First-principles data

crystal & space group & case & functional & remark & result \\
\hline
BiPd$_{6}$Mg & P4/mmm, No. 123 & - & PBEsol + SOC & - & critical temperature for superconductivity with Coulomb parameter μ* = 0.10 0.00 K; critical temperature for superconductivity with Coulomb parameter μ* = 0.16 0.00 K \\
HoSeO$_{3}$Cl & Pnma, No. 62 & at 600 K & DFT-r2SCAN & - & κ$_{L}$ 1.2 W/(m K); isotopically pure lattice thermal conductivity 1.2 W/(m K); κ$_{ph}$ with boundary scattering for 100 nm grains 1.1 W/(m K); lattice contribution to the thermal diffusivity 0.58 mm²/s; constant-volume volumetric heat capacity ρc_v 2.12 MJ/(m³ K); heat-capacity-weighted anharmonic linewidth (% of frequency) 7.2 \\
C5H11KO8S & P21 & - & r2SCAN and r2SCAN+rVV10 & - & ε(0) 4.5 \\
MgSb & Pbca, No. 61 & - & r2SCAN+rVV10 & - & square root of the a-axis mean-square displacement of Mg at 298 K 0.130 Å; rms displacement u$_{rms}$ of Mg along [010] at T = 298 K 0.130 Å; Mg c-axis RMS displacement at 298 K 0.142 Å; square root of the a-axis mean-square displacement of Sb at 298 K 0.109 Å; rms displacement u$_{rms}$ of Sb along [010] at T = 298 K 0.115 Å; Sb c-axis RMS displacement at 298 K 0.128 Å \\
La$_{6}$Ge$_{3}$S$_{14}$ & P3, No. 143 & holes & HSE06 + SOC & - & Seebeck coefficient S at T = 900 K and doping concentration 1e+18 cm⁻³ 669 μV K⁻¹; Seebeck coefficient S at T = 900 K and doping concentration 1e+19 cm⁻³ 470 μV K⁻¹; Seebeck coefficient S at T = 900 K and doping concentration 1e+20 cm⁻³ 270 μV K⁻¹; Seebeck coefficient S at T = 900 K and doping concentration 1e+21 cm⁻³ 51 μV K⁻¹ \\
LiSbS$_{2}$ & C2/c, No. 15 & - & r2SCAN + SOC & The undoped crystal's own electrons and holes change the coefficient by 10 μV/K or more up to 10¹⁸ per cm³ at 600 K and up to 10¹⁹ at 900 K, and the second set's often at heavier doping and lower temperature too. Those values hang on the gap, and on giving electrons and holes the same relaxation time. r2SCAN usually makes a gap too narrow. HSE06 gives these bands a gap of 0.92 eV & undoped electrical conductivity over relaxation time at 300 K 2.9e-05 ×10¹⁸ per Ω m s; undoped electrical conductivity over relaxation time at 600 K 0.024 ×10¹⁸ per Ω m s; undoped electrical conductivity over relaxation time at 900 K 0.28 ×10¹⁸ per Ω m s \\
ZnCdTeSe & I2$_{1}$2$_{1}$2$_{1}$, No. 24 & holes & HSE06 + SOC & - & Seebeck coefficient S at T = 900 K and doping concentration 1e+18 cm⁻³ 631 μV K⁻¹; Seebeck coefficient S at T = 900 K and doping concentration 1e+19 cm⁻³ 434 μV K⁻¹; Seebeck coefficient S at T = 900 K and doping concentration 1e+20 cm⁻³ 248 μV K⁻¹; Seebeck coefficient S at T = 900 K and doping concentration 1e+21 cm⁻³ 105 μV K⁻¹ \\
Cu$_{4}$CaP$_{2}$ & P4$_{2}$/mnm, No. 136 & n-type carriers & r2SCAN + SOC & The undoped crystal's own electrons and holes change the coefficient by 10 μV/K or more up to 10²¹ per cm³ at 300 K, up to 10²¹ at 600 K and up to 10²¹ at 900 K, and the second set's often at heavier doping and lower temperature too. Those values hang on the overlap, and on giving electrons and holes the same relaxation time. r2SCAN can close a real gap & Seebeck coefficient S at T = 600 K and doping concentration 1e+18 cm⁻³ -9 μV K⁻¹; Seebeck coefficient S at T = 600 K and doping concentration 1e+19 cm⁻³ -9 μV K⁻¹; Seebeck coefficient S at T = 600 K and doping concentration 1e+20 cm⁻³ -10 μV K⁻¹; Seebeck coefficient S at T = 600 K and doping concentration 1e+21 cm⁻³ -11 μV K⁻¹ \\
ZnAg$_{2}$SiTe$_{4}$ & I-4, No. 82 & - & r2SCAN+rVV10 & - & Ag RMS displacement per axis at 0 K 0.053 Å; Zn RMS displacement per axis at 0 K 0.052 Å; Si RMS displacement per axis at 0 K 0.051 Å; Te RMS displacement per axis at 0 K 0.042 Å \\
LaY2ScSe6 & R3 & - & r2SCAN+rVV10 & without LO-TO splitting & highest Γ-point phonon frequency 225 cm-1 \\
ordered In$_{0.5}$Ga$_{0.5}$S & I4/mcm, No. 140 & - & HSE06 + SOC & - & intrinsic carrier concentration at 300 K 4.2e+18 per cm³; intrinsic carrier concentration at 600 K 1.3e+19 per cm³; intrinsic carrier concentration at 900 K 2.8e+19 per cm³ \\
rock salt strontium sulphide & Fm-3m, No. 225 & at 300 K & r2SCAN+rVV10 & - & frequency at 50% cumulative lattice thermal conductivity 64 cm-1; frequency at 90% cumulative lattice thermal conductivity 140 cm-1 \\
sodium tetrahydrogallate & Cmcm, No. 63 & - & DFT-r2SCAN & - & square root of the a-axis mean-square displacement of Na at 298 K 0.212 Å; rms displacement u$_{rms}$ of Na along [010] at T = 298 K 0.168 Å; Na c-axis RMS displacement at 298 K 0.174 Å; square root of the a-axis mean-square displacement of Ga at 298 K 0.165 Å; rms displacement u$_{rms}$ of Ga along [010] at T = 298 K 0.141 Å; Ga c-axis RMS displacement at 298 K 0.163 Å \\
Ba2InSbS5 & Cmc21 & - & HSE06 + SOC & - & Seebeck coefficient S (undoped, DOS scattering, 900 K) -268 μV K⁻¹ \\
Cu$_{2}$BaGeS$_{4}$ & P3$_{1}$21, No. 152 & - & DFT-r2SCAN & - & average on-site harmonic force constant for barium 83 N/m; average on-site harmonic force constant for copper 50 N/m; average on-site harmonic force constant for germanium 240 N/m; average on-site harmonic force constant for sulfur 133 N/m \\
cubic sodium antimonide & Fm-3m, No. 225 & - & r2SCAN and r2SCAN+rVV10 & - & ion-clamped dielectric constant 7.95; lattice contribution to the permittivity ε$_{latt}$ 12.2; refractive index 2.82; double refraction 0.000; sub-gap reflectivity R 0.227; electronic polarizability 17.1 Å³ per formula unit \\
PbTi3O7 & P21/m & electrons & HSE06 + SOC & - & Seebeck coefficient S at T = 300 K and doping concentration 1e+18 cm⁻³ -706 μV K⁻¹; Seebeck coefficient S at T = 300 K and doping concentration 1e+19 cm⁻³ -507 μV K⁻¹; Seebeck coefficient S at T = 300 K and doping concentration 1e+20 cm⁻³ -310 μV K⁻¹; Seebeck coefficient S at T = 300 K and doping concentration 1e+21 cm⁻³ -120 μV K⁻¹ \\
Mg$_{2}$Y$_{3}$Sb$_{3}$O$_{14}$ & R-3m, No. 166 & holes & r2SCAN + SOC & - & Seebeck coefficient S at T = 300 K and doping concentration 1e+18 cm⁻³ 740 μV K⁻¹; Seebeck coefficient S at T = 300 K and doping concentration 1e+19 cm⁻³ 542 μV K⁻¹; Seebeck coefficient S at T = 300 K and doping concentration 1e+20 cm⁻³ 344 μV K⁻¹; Seebeck coefficient S at T = 300 K and doping concentration 1e+21 cm⁻³ 157 μV K⁻¹ \\
CdAg$_{2}$SiTeS$_{3}$ & Cm, No. 8 & - & DFT-r2SCAN & - & highest phonon frequency ω$_{max}$ 523 cm-1; highest longitudinal-optic mode frequency at the Brillouin zone centre 523 cm-1; average phonon wavenumber 182 cm-1; Debye temperature from the mean phonon frequency 349 K; largest phonon DOS gap 95 cm-1; ZPVE 33.8 meV atom⁻¹ \\
Y211 & Pnma, No. 62 & at 600 K & DFT-r2SCAN & - & phonon thermal conductivity along the a axis 2.1 W/(m K); lattice thermal conductivity along [010] 2.6 W/(m K); lattice thermal conductivity along [001] 2.0 W/(m K) \\
BaSr2As2 & P-3m1 & holes & r2SCAN + SOC & - & Seebeck coefficient S at T = 900 K and doping concentration 1e+18 cm⁻³ 814 μV K⁻¹; Seebeck coefficient S at T = 900 K and doping concentration 1e+19 cm⁻³ 618 μV K⁻¹; Seebeck coefficient S at T = 900 K and doping concentration 1e+20 cm⁻³ 419 μV K⁻¹; Seebeck coefficient S at T = 900 K and doping concentration 1e+21 cm⁻³ 220 μV K⁻¹ \\
gallium metaphosphate & Cc, No. 9 & - & DFT-r2SCAN & - & Kurtz–Perry effective second-harmonic generation coefficient d$_{KP}$ 0.40 pm/V; maximum SHG coefficient d for parallel pump and harmonic polarizations 0.61 pm/V; Miller coefficient 0.094 pm/V \\
VInZnF$_{6}$ & C2, No. 5 & - & r2SCAN+U & - & average on-site harmonic force constant for zinc 172 N/m; average on-site harmonic force constant for indium 23 N/m; average on-site harmonic force constant for vanadium 387 N/m; average on-site harmonic force constant for fluorine 103 N/m \\
AuAg$_{2}$PS$_{4}$ & Fmm2, No. 42 & - & r2SCAN + SOC & - & Seebeck coefficient S$_{a}$ of the undoped material at 900 K -677 μV K⁻¹; Seebeck coefficient along b at zero doping and T = 900 K -41 μV K⁻¹; intrinsic c-axis thermopower at 900 K -582 μV K⁻¹ \\
TlK & P6$_{3}$/mmc, No. 194 & - & HSE06 + SOC & - & intrinsic carrier concentration at 300 K 8.9e+18 per cm³; intrinsic carrier concentration at 600 K 4.1e+19 per cm³; intrinsic carrier concentration at 900 K 1e+20 per cm³ \\
In$_{3}$Y$_{9}$N$_{2}$ & P-3m1, No. 164 & - & DFT-r2SCAN & - & highest phonon frequency ω$_{max}$ 396 cm-1; average phonon wavenumber 155 cm-1; Debye temperature from the mean phonon frequency 298 K; largest phonon DOS gap 113 cm-1; ZPVE 28.9 meV atom⁻¹; mass-specific isochoric heat capacity at 298 K 0.280 J g⁻¹ K⁻¹ \\
Ca$_{2}$Ba$_{2}$P$_{2}$S & I4/mmm, No. 139 & - & HSE06 + SOC & - & undoped electrical conductivity over relaxation time at 600 K 0.00013 ×10¹⁸ per Ω m s; undoped electrical conductivity over relaxation time at 900 K 0.0085 ×10¹⁸ per Ω m s \\
RhAg$_{3}$F$_{8}$ & C222, No. 21 & - & DFT-r2SCAN & has imaginary modes; without LO-TO splitting & highest Γ-point phonon frequency 555 cm-1 \\
cubic sodium thioantimonate & - & holes & HSE06 + SOC & - & peak relaxation-time-normalized power factor at 300 K 13 ×10¹⁰ W/(m K² s); peak relaxation-time-normalized power factor at 600 K 34 ×10¹⁰ W/(m K² s); peak relaxation-time-normalized power factor at 900 K 53 ×10¹⁰ W/(m K² s) \\
IrLaBa$_{3}$O$_{6}$ & R-3c, No. 167 & at 600 K & DFT-r2SCAN & - & grain-interior phonon thermal conductivity parallel to a at 100 nm grain size 1.6 W/(m K); κ$_{L}$ ∥ b (within one 100 nm grain) 1.6 W/(m K); c-axis lattice thermal conductivity of a single 100 nm grain 2.4 W/(m K) \\
TaCu$_{2}$AgSe$_{4}$ & P-42m, No. 111 & - & r2SCAN+rVV10 & - & phonon free energy F$_{ph}$(50 K) 27 meV atom⁻¹; phonon free energy F$_{ph}$(100 K) 21 meV atom⁻¹; phonon free energy F$_{ph}$(200 K) -2 meV atom⁻¹; phonon free energy F$_{ph}$(298 K) -36 meV atom⁻¹; phonon free energy F$_{ph}$(600 K) -185 meV atom⁻¹; phonon free energy F$_{ph}$(1000 K) -441 meV atom⁻¹ \\
Tl(NH3)2Cl & C2/c & - & r2SCAN+rVV10 & - & average on-site harmonic force constant for thallium 52 N/m; average on-site harmonic force constant for nitrogen 789 N/m; average on-site harmonic force constant for hydrogen 268 N/m; average on-site harmonic force constant for chlorine 32 N/m \\